Simulation summary

When HgBe$_{2}$In$_{2}$I$_{6}$ in P-1, #2 is calculated with r2SCAN+rVV10, the E$_{f}$ is -0.49 eV/atom.